At the r²SCAN level, Au₅Sr₂Ge (I4mm) shows an average Bader charge of Sr of 1.49 e, an average Bader charge of Au of -0.69 e and an average Bader charge of Ge of 0.45 e.
At the r²SCAN level, NbNi4As2 (P42/mnm) shows an average Bader charge of Nb of 1.30 e, an average Bader charge of Ni of -0.04 e and an average Bader charge of As of -0.57 e.
According to r²SCAN, Zn₃Mn₂Ti₄C₃ (C2/c) has an average Bader charge of Ti of 1.53 e, an average Bader charge of Mn of 0.66 e, an average Bader charge of Zn of -0.64 e and an average Bader charge of C of -1.84 e.
According to r²SCAN, Rh₂PtNa₂Se₆ (C2/m) has an average Bader charge of Na of 0.86 e, an average Bader charge of Pt of 0.21 e, an average Bader charge of Rh of 0.38 e and an average Bader charge of Se of -0.45 e.
At the r²SCAN level, MgZnO2 (P3m1) shows an average Bader charge of Mg of 1.75 e, an average Bader charge of Zn of 1.23 e and an average Bader charge of O of -1.49 e.
At the r²SCAN+rVV10 level, C₂₈H₂₆N₂Te₂ (P1̄) shows an average Bader charge of C of -0.04 e, an average Bader charge of H of 0.04 e, an average Bader charge of N of -0.61 e and an average Bader charge of Te of 0.73 e.
According to r²SCAN+rVV10, C₂Br₂F₄ (P2₁/c) has an average Bader charge of C of 1.34 e, an average Bader charge of Br of 0.00 e and an average Bader charge of F of -0.67 e.
At the r²SCAN level, Sc5Tl6 (Immm) shows an average Bader charge of Sc of 1.39 e and an average Bader charge of Tl of -1.16 e.
According to r²SCAN, Sn2O(PO4)2 (Pnma) has an average Bader charge of Sn of 2.70 e, an average Bader charge of P of 3.89 e and an average Bader charge of O of -1.46 e.
According to r²SCAN, Mg3ZnGa (P1) has an average Bader charge of Mg of 1.38 e, an average Bader charge of Zn of -1.94 e and an average Bader charge of Ga of -2.20 e.
At the r²SCAN level, Cu₅Mg₁₆Y₅ (Cmcm) shows an average Bader charge of Y of 1.46 e, an average Bader charge of Mg of 0.52 e and an average Bader charge of Cu of -3.12 e.
At the r²SCAN level, AuPd₂Y₃ (Cmmm) shows an average Bader charge of Y of 1.68 e, an average Bader charge of Pd of -1.65 e and an average Bader charge of Au of -1.75 e.
According to r²SCAN, Zn₁₁PdCa (C2/m) has an average Bader charge of Ca of 1.37 e, an average Bader charge of Pd of -0.83 e and an average Bader charge of Zn of -0.05 e.
According to r²SCAN, Ga₂MgBiO₆ (C2/c) has an average Bader charge of Bi of 2.18 e, an average Bader charge of Mg of 1.77 e, an average Bader charge of Ga of 1.93 e and an average Bader charge of O of -1.30 e.
At the r²SCAN+rVV10 level, C₆H₁₀EuN₃O₁₁P₂ (C2/c) shows an average Bader charge of Eu of 2.28 e, an average Bader charge of C of 0.52 e, an average Bader charge of P of 3.67 e, an average Bader charge of O of -1.21 e, an average Bader charge of N of -0.57 e and an average Bader charge of H of 0.22 e.
At the r²SCAN level, Cu₂Co₃Y (P6/mmm) shows an average Bader charge of Y of 1.71 e, an average Bader charge of Co of -0.28 e and an average Bader charge of Cu of -0.44 e.
At the r²SCAN level, Mo₅V (Cmmm) shows an average Bader charge of V of 0.75 e and an average Bader charge of Mo of -0.15 e.
At the r²SCAN level, TiSrAsO (P6₃mc) shows an average Bader charge of Sr of 1.54 e, an average Bader charge of Ti of 1.58 e, an average Bader charge of As of -1.76 e and an average Bader charge of O of -1.36 e.
At the r²SCAN level, ZnCoSc₃ (Fmmm) shows an average Bader charge of Sc of 1.32 e, an average Bader charge of Co of -2.33 e and an average Bader charge of Zn of -1.62 e.
According to r²SCAN, MgRu2Ga2 (P4/mbm) has an average Bader charge of Mg of 1.61 e, an average Bader charge of Ru of -0.89 e and an average Bader charge of Ga of 0.09 e.
According to r²SCAN+rVV10, Ba3Au3P2 (Cmcm) has an average Bader charge of Ba of 1.36 e, an average Bader charge of Au of -0.74 e and an average Bader charge of P of -0.93 e.
According to r²SCAN+rVV10, IrNi₃Te₈ (C2/m) has an average Bader charge of Ni of 0.07 e, an average Bader charge of Ir of -0.42 e and an average Bader charge of Te of 0.02 e.
According to r²SCAN, Pd₂BaGeAs (I4/mmm) has an average Bader charge of Ba of 1.30 e, an average Bader charge of Pd of -0.45 e, an average Bader charge of Ge of 0.07 e and an average Bader charge of As of -0.46 e.
At the r²SCAN+rVV10 level, SnTe₂Se (Cmcm) shows an average Bader charge of Sn of 0.93 e, an average Bader charge of Te of -0.03 e and an average Bader charge of Se of -0.86 e.